Computed values

* coherent epitaxial film of Al0.5Ga0.5N on the (0001) surface of GaN, N atom (bonded to 4 Ga at 1.94 to 1.95 Å; 1.0 Å into the GaN from the interface at the N face (000-1) of GaN) in a stack: HSE06 hybrid DFT (remark: one small model of the interface; the alloy is an ordered stand-in) ground-state intrinsic atomic orbital (IAO) charge on the nitrogen atom -0.86 e
* Ir(110)-(1×2), with missing rows: DFT (PBEsol) work function 5.3 eV
* amorphous InGaZnO4, Ga atom (bonded to 4 O at 1.84 to 1.87 Å) (the highest in coupling of 3 such), pristine, quenched model 8: r2SCAN with semicore states (remark: such values missed their lab check; a learned potential made the glass) ⁷¹Ga QCC (C_Q) 12.2 MHz
* m-zirconium(IV) oxide, zirconium-site lead (Pb_Zr), charge -2, atom: Pb with 7 O at 2.26 to 2.56 Å, part of the defect: HSE06 ΔSCF on r2SCAN geometries (remark: such values missed their lab check, which had only other elements; the frozen core may make Pb's shifts too large) Pb 4f binding energy minus that of lead substituting for zirconium in charge state 0 -1.84 eV
* organosilicate glass (SiCOH) with CH2 as a quarter of its bridges (modelled as Si32C16O48H32), one He atom, at one cell's bottleneck, in a ring of 7 Si and 7 O atoms, centred 2.46 Å from the nearest atom of the undisturbed glass, closest contact He to O 2.52 Å, at the transition state: r2SCAN+rVV10 (remark: the glass is a bond-switching model) Bader effective charge of helium -0.01 e, Δr_max of the host atoms 0.07 Å, ΔE_strain of the amorphous host 0.01 eV
* wurtzite-type Al0.83Sc0.17N with yttrium substituted on 12.5% of the cation sites, zero pressure, one Al34Sc8Y6N48 SQS, single-domain state: DFT (PBEsol) (remark: not checked against measurements) stiffness coefficient C11 276 GPa, stiffness coefficient C12 144 GPa, stiffness coefficient C13 125 GPa, stiffness coefficient C33 208 GPa, stiffness coefficient C44 90 GPa
* gaseous SF5Cl⁻, doublet, anion of: chloropentafluorosulfur: ωB97X-D3(BJ) maximum F-S-F angle 174 deg
* a-InGaZnO (In:Ga:Zn = 3:1:2), O atom (bonded to 2 In and 2 Zn; 3.37 Å from the defect) (the lower in coupling of 2 such) at an O vacancy holding one H (charge +1; as H on metal; the missing O was bonded to 3 In; nearest metals In at 2.1 Å, In at 2.2 Å, In at 2.6 Å, Zn at 3.3 Å and Zn at 3.5 Å): LAK on r2SCAN geometries (remark: such values missed their lab check; a learned potential made the glass) ¹⁷O quadrupole coupling C_Q (eQV_zz/h) -1.72 MHz
* diamond (carbon), silicon-boron pair (Si_C–B_C), energetically preferred configuration in each charge state: r2SCAN meta-GGA lowest eigenvalue of the elastic dipole tensor in charge state 0 (positive for lattice expansion) 22.5 eV, second-largest principal component of the elastic dipole tensor for charge state 0 (positive if the defect expands the lattice) 33.0 eV, highest principal component of the elastic dipole tensor, P_max (charge state 0, positive for expansion of the host) 33.0 eV
* Ga2Rh3La in P6/mmm, at the r2SCAN equilibrium geometry: r2SCAN with spin–orbit coupling + Boltzmann transport with a constant mean free path (remark: not checked against measurements) three-axis-averaged transverse orbital Δρ/ρ(0) at Bℓ = 100 T nm (ℓ the mean free path) 1.1 %, three-axis-averaged transverse orbital Δρ/ρ(0) at Bℓ = 1000 T nm (ℓ the mean free path) 29 %, orbital LMR at B × MFP = 100 T nm (mean of three axes) 0.54 %, orbital LMR at B × MFP = 1000 T nm (mean of three axes) 11 %
* the reaction CHCO* → CH* + CO* on Co(0001): optB88-vdW//rev-vdW-DF2 (remark: not checked against measurements) ΔE of reaction with adsorbates at infinite separation -0.53 eV
* clean W(110), Cl atom (in Cl3W; bonded to W, and to W of the surface) of reacted WCl5 (split into Cl3W (on W) and 2 × Cl (on W)), coverage = 0.88/nm2: r2SCAN ΔSCF on r2SCAN+rVV10 geometries (remark: its lab check passed, but had no case like this; other products may be lower) binding energy E_b of the chlorine 2p3/2 level with respect to the Fermi energy after calibration to one experimental line 199.05 eV
* the gas-phase dissociative electron attachment e⁻ + Ru(CO)(PMe3) → Ru(CO)⁻ + PMe3: PBE0-D3(BJ)//ωB97X-D3(BJ) (remark: not checked against measurements; a ground state's spin is unsure) thermodynamic threshold (T = 0 K) 0.76 eV
* RhNb in Pmma: HSE06 hybrid DFT (remark: not checked against measurements; the lattice has imaginary phonons at 295 K in one or more functionals) A_FS (sum of spin-up and spin-down) 36.3 Å⁻², mean Fermi velocity v_F 5.75 ×10⁵ m/s, Fermi-level DOS per atom 0.672 states/(eV atom)
* amorphous SiO2 with 4.1 Si-CH3 per nm², etch step (*O)3Si(CH3) + HF(g) → (*O)3SiF + CH4(g) (HF replacing CH3), starting geometry around one Si atom: Si-O bonds of 1.62, 1.64 and 1.67 Å, Si-C bond of 1.85 Å, in a cell of 1.45 nm²: r2SCAN+rVV10 (remark: may include the release of crowding strain; one patch of a glass that a learned potential made; one site of one small amorphous model) product-state length of the new Si-F bond 1.58 Å
* CH3CH(ads) on TiSi(210) (Si-term., b < c < a): rev-vdW-DF2 (remark: this method missed its lab check) formation energy (reference species: CH4(g), H2(g)) 1.02 eV
* monoclinic (P21/c) ZrO2 with La on 6.25% of the cation sites and compensating vacancies on 1.56% of the O sites, stress-free, one quasi-random Zr30La2O63 cell: r2SCAN+rVV10 (remark: not checked against measurements) total energy difference with respect to the polar Pca2_1 polymorph -9.7 meV per formula unit
* amorphous In-Ga-O with In:Ga = 1:1, O atom (bonded to 4 In; 3.72 Å from the defect) (the higher in coupling of 2 such) at interstitial H (charge -1; as a hydroxyl; nearest metals In at 2.7 Å, In at 2.7 Å, Ga at 2.9 Å, In at 3.0 Å and In at 3.0 Å): LAK on r2SCAN geometries (remark: such values missed their lab check; a learned potential made the glass; metals trap two of the electrons, and in HSE06 such forms are almost never as stable as charge +1) ¹⁷O quadrupole coupling C_Q (eQV_zz/h) -0.98 MHz
* clean Rh(111), intact adsorbed SiMe3(NHSiMe3), coverage = 1.01/nm2: r2SCAN on r2SCAN+rVV10 geometries (remark: at best metastable, as a reacted form is lower) WF after adsorption 4.30 eV
* gaseous InHF, name: fluorohydridoindium: binary-encounter-Bethe (BEB) theory on Hartree-Fock orbitals with an ωB97M-V threshold (remark: not checked against measurements) maximum total ionisation cross section by electron impact 5.29 Å², peak position of the electron-impact ionization cross section 91 eV
* zeta-diniobium pentoxide, niobium-site scandium (Sc_Nb): r2SCAN meta-GGA nearest-neighbor Sc-O distance (charge state 0) 1.96 Å, distance of the Sc atom from the lattice site, charge 0 0.19 Å
* the aqueous cleavage of the Si-O bond of SiF3-OSi(OH)3 (a cluster model of SiO2) by water (helped by F⁻), 3 further explicit waters, etchant at 1 mol/L, associative path: LC-ωPBE-D3(BJ)/SMD//B3LYP-D4 (remark: this method missed its lab check; the vibrations don't confirm a saddle) ΔG‡ of the second TS (Si–O scission with H transfer, 25 °C) measured from the separated reactants 26.2 kJ mol⁻¹
* EtSH adsorbed on amorphous HfO2 with 6.7 OH per nm², intact molecule, surface coverage 0.84 nm^-2: r2SCAN+rVV10 (remark: one small patch, and a learned potential made the glass) adsorbate charge state from Bader charge analysis (net charge, electron gain negative) 0.03 e, VL shift upon adsorption -0.10 eV
* surface decomposition of SiClI* to SiCl* + I* on the Si termination of Mo3Si(110): rev-vdW-DF2 length of the breaking Si-I bond in the transition state 3.00 Å, transition-state imaginary-mode wavenumber with immobile slab atoms, sign dropped 117 cm^-1, net Bader charge of the adsorbate at the transition state -0.38 e, ΔZPE‡ (forward) -0.01 eV